Computed values

Within r2SCAN+rVV10, Sc_Zr at the 180° domain wall on (010) in polar orthorhombic ZrO2 (space group Pca2_1) (with the tetragonal pattern reversed and the polar layers in register, which is locally Pbca, charge -1, defect at (0, 0, 0) of the non-polar parent's cell, one defect per 54 Å² of wall) (remark: not checked against measurements; uncorrected for its images' field, which can attract the wall) is found to have a binding energy of the defect to the domain wall, positive for attraction of 0.017 eV and a magnitude of ΔE between the domains on either side of the wall of 0.001 eV.
W_Hf at the 180° domain wall on (100) in polar orthorhombic HfO2 (space group Pca2_1) (with the tetragonal pattern kept and the polar layers in register, charge +2, defect at (0, 0, 0) of the non-polar parent's cell, one defect per 51 Å² of wall) was studied in HSE06 on r2SCAN+rVV10 geometries (remark: not checked against measurements; the fixed cell favours places midway through a step; uncorrected for its images' field, which can attract the wall), where its binding energy of the defect to the domain wall, positive for attraction equals 0.118 eV.
Within r2SCAN on r2SCAN+rVV10 geometries, substitutional Gd on the Hf site with a paired O vacancy at the 180° domain boundary on the (100) plane in polar Pca2₁ Hf0.5Zr0.5O2 (with the tetragonal pattern reversed and the polar layers in register, cations ordered in planes that alternate along c, charge +1, defect at (0, 0, 0) and (0.25, -0.25, 0.25) of the non-polar parent's cell, 3-fold O site, one defect per 51 Å² of wall) (remark: not checked against measurements; the wall slides freely from some places; uncorrected for its images' field, which can attract the wall) is found to have a binding energy of the defect to the domain wall, positive for attraction of 1.373 eV.
substitutional Gd on the Hf site with a paired O vacancy at the 180° domain boundary on the (100) plane in polar Pca2₁ HfO2 (with the tetragonal pattern reversed and the polar layers in register, charge +1, defect at (0, 0, 0) and (0.25, -0.25, 0.25) of the non-polar parent's cell, 3-fold O site, one defect per 51 Å² of wall) was studied in r2SCAN on r2SCAN+rVV10 geometries (remark: not checked against measurements; the wall slides freely from some places; uncorrected for its images' field, which can attract the wall), where its binding energy of the defect to the domain wall, positive for attraction equals 1.432 eV.